DFT results

According to transition-state theory on ωB97M-V//r²SCAN+rVV10, the reaction O-[C3H9Si]* + ZrCl4 → O-ZrCl3* + [C3H9Si]Cl at a full inhibitor layer of (dimethylamino)trimethylsilane (bound by SiMe3(NMe2) + H* → SiC3H9* + C2H7N; 2.8 per nm²), less one molecule per cell, on a-SiO2 slab with 4.1 surface OH per nm² (1.45 nm² supercell, gas pressure 10 Pa) (remark: not checked against measurements; one patch of a glass that a learned potential made; the slab has a lower form; with estimated vibrations) has a log10 of the net rate per site in s⁻¹ at 150 °C, ignoring competing reactions of -5.8, a log10 of the net rate per site in s⁻¹ at 250 °C, ignoring competing reactions of -4.7 and a log10 of the net rate per site in s⁻¹ at 350 °C, ignoring competing reactions of -4.0.